Simulation summary

Rb3Sc3HfSe8 (R-3m, #166) (at 600 kelvin) was studied in r2SCAN+rVV10, where its phonon frequency below which 50% of the heat is carried equals 35 cm-1 and its phonon frequency below which 90% of the heat is carried equals 174 cm-1.